| Formula | Symmetry | System | Theory | ¹³C isotropic hyperfine parameter a_iso [MHz] | Dipolar ¹³C hyperfine coupling constant T (A∥ = a_iso + 2T) [MHz] | net spin within the atom's Voronoi cell [electrons] |
|---|---|---|---|---|---|---|
| 4H-SiC | - | pair made of O at the C position and B at the Si position, 4H polytype, charge 0, spin 1/2, on the hexagonal site of C and the quasi-cubic site of Si, about Cs symmetry, nucleus: C with 4 Si at 1.88 to 1.90 Å, 4.4 Å from the atom with the most spin, mean of 2 alike | PBEsol on HSE06 geometries | 21.8 | 0.70 | 0.010 |
| cubic C | Fd-3m, cubic | pair made of a H interstitial defect and a C interstitial, charge 0, spin 1/2, about Cs symmetry, nucleus: C with 4 C at 1.42 to 1.61 Å, 1.42 Å from the atom with the most spin | PBEsol on HSE06 geometries | -19.0 | -1.54 | 0.006 |